{"compound": "gas-phase dissociative ionization e⁻ + ZnMe(CH2SiMe3) → Zn(CH2SiMe3)⁺ + CH3 + 2 e⁻", "method": "PBE0-D3(BJ)//ωB97X-D3(BJ)", "remark": "not checked against measurements", "thermodynamic threshold (T = 0 K) [eV]": 9.92}